At the DFT-HSE06 level, Gd4SnSe3 (I4/mmm) shows a calculated VBM–CBM gap of 0.00 eV.